Computed values

At the rev-vdW-DF2 level, Al(Me-amd)Cl2 adsorbed on Al/Cu-terminated η2-CuAl(001) (axes b < c < a) (Me-amd: N,N'-dimethylacetamidinate) shows a C–C bond length in the adsorbate of 1.51 Å and a longest Al–Cl bond in the adsorbed species of 2.28 Å.